Calculated properties

With r²SCAN, we obtain for BBaS3 [No. 14] an atomic volume of 28.1 A^3/atom. With r²SCAN, we obtain for a (010)-oriented surface of NaO4V2 [No. 62] a r2SCAN energy change on adsorption of H2 without dissociation of -0.10 eV. With r²SCAN, we obtain for a (210)-oriented surface of HfMnSi [No. 62] an energy of fluorine adsorption with the regularized-restored SCAN (r²SCAN) functional of -2.027 eV. With r2SCAN with spin-orbit coupling, by independent particles and with the shift to G0W0's gap, we obtain for CaBiO2Cl [P21/m] (gap: G0W0, wavelength: 589, thickness: 500) a polarization anisotropy of the absorption onset with spin-orbit coupling of 0.00 eV, a linear absorption coefficient at a wavelength of 589 nm including spin-orbit effects of 0 per μm, a solar cell efficiency limit η_max at 500 nm absorber thickness including spin-orbit interaction of 0.0 %, an IPA optical dielectric constant including spin-orbit interaction of 3.67 and a constringence including spin-orbit effects of 31.7. With r²SCAN, we obtain for NiPt15Si24 [No. 156] an E_form of -0.52 eV/atom. With r²SCAN, we obtain for the (110) surface of Sr3V5O12 [Ia-3d] a γ_surf of 1.03 J m-2. Calculations on a (010)-oriented surface of Ge2Hf5Si2 [No. 62] with RPBE yield a H adsorption energy (RPBE) of -0.84 eV, an E_ads of OH (RPBE) of -1.71 eV and an E_ads(H) − E_ads(OH) (RPBE) of 0.87 eV. Calculations on inverse trirutile Cr2O6Te with r2SCAN+U+rVV10 yield a mass density of 5.84 g/cc and an energy relative to competing phases of -124 meV per atom. Calculations on Ho3Ag4Sn4 [Immm] with r²SCAN yield an E_form of -0.52 eV/atom. Calculations on the neutral S vacancy (V_S) in ordered Mg0.75Zn0.25S [No. 215] (under sulfur-rich conditions) with r²SCAN yield an E_form of 4.53 eV. Calculations on AlY2 [No. 62] with r²SCAN yield an atomic volume of 26.8 A^3/atom. Calculations on a (11-20)-oriented surface of Ge4Ni6Sc [No. 166] with r²SCAN yield a work function φ of 4.44 eV. Calculations on a (10-12)-oriented surface of Er2FeIr3 [No. 194] with r²SCAN yield a work function φ of 3.45 eV. Calculations on the (112) surface of Pd8InSb2 [C2/m] with r²SCAN yield a work function φ of 4.75 eV. With r²SCAN, we obtain for BS3Zr3 [No. 11] a bulk modulus of 87 GPa. Calculations on Al4Ba6O15Tb2 [No. 13] with r²SCAN yield a mass density of 5.79 g/cc and an energy relative to competing phases of -35 meV per atom. Calculations on the neutral Te vacancy (V_Te) in Bi2MgTe4 [No. 166] (under tellurium-rich conditions) with r2SCAN+rVV10 yield an E_form of 1.89 eV. With r²SCAN, we obtain for Ge3Zr [No. 63] a mass density of 6.99 g/cc, an energy relative to competing phases of 99 meV per atom, a cohesive energy Ec of 4.70 eV/atom and a DOS(EF) of 0.24 per eV per atom. With r²SCAN, we obtain for a (010)-oriented surface of Hf5Sn2 [No. 63] (remark: on the first side of (010), next to Hf) a r2SCAN CH4* dissociation barrier of 1.11 eV, a CH4 dissociation barrier starting from the gas-phase molecule at the r2SCAN level of 0.927 eV, a r2SCAN energy of CH4 fragments coadsorbed on neighboring sites of -0.15 eV and a r²SCAN transition state energy for dissociative chemisorption of CH4 of 0.93 eV. With r²SCAN, we obtain for Ge as a dilute alloying solute in epsilon-tungsten semicarbide a solution energy of Ge relative to its pure element of 3.07 eV, a solution enthalpy ΔH_sol of Ge at the solid solubility limit of 3.07 eV and a Ge solute misfit volume ΔV of 1.0 Å3. With r²SCAN, we obtain for Li2Cu4S3 [C2/m] a bulk modulus of 60 GPa. With r²SCAN, we obtain for Ti4V3 [No. 11] a largest atomic magnetic moment of 2.06 μB, a magnetisation μ0M of 0.00 T and a magnitude of the spin polarisation P at the Fermi energy of 0.00 %. Calculations on Ca2RuSi2 [C2/m] with r²SCAN yield an E_form of -0.62 eV/atom. With r²SCAN, we obtain for half-Heusler ZrIrAs [F-43m] a mass density of 10.37 g/cc, an energy relative to competing phases of -44 meV per atom and a cohesive energy Ec of 6.29 eV/atom. Calculations on Hg6Si2O7 [C2/m] with r2SCAN+rVV10 yield a mass density of 9.17 g/cc, an energy relative to competing phases of -34 meV per atom and a cohesive energy Ec of 3.70 eV/atom. In experiments on it, the density is 9.11 g/cm³ (edgarbaileyite, calculated from cell data, X-ray cell). With HSE06, we obtain for Ag3KO32Ta12 [No. 16] a net magnetization of 0.00 Bohr magnetons per atom. With HSE06, we obtain for C16CuO48Ti7 [No. 2] a computed band gap of 0.35 eV. With r2SCAN+rVV10, we obtain for a (201)-oriented surface of I4Li2Sr [No. 12] a γ_surf of 0.21 J m-2. With r²SCAN, we obtain for a (041)-oriented surface of CeCu4Ga [No. 65] a γ_surf of 1.38 J m-2. With r2SCAN+rVV10, we obtain for a (31-1)-oriented surface of trisodium niobate [No. 12] a γ_surf of 0.97 J m-2. With r2SCAN+rVV10, we obtain for a (100)-oriented surface of Ag2SeSnTe2 [No. 36] an electron affinity χ from a semilocal functional of 4.89 eV and a semilocal ionisation potential IP = E_vac − EV of 5.05 eV. Calculations on ordered Mg0.2Cd0.8O [No. 166] with r²SCAN yield a mass density of 7.48 g/cc, an energy relative to competing phases of 38 meV per atom and a cohesive energy Ec of 3.58 eV/atom.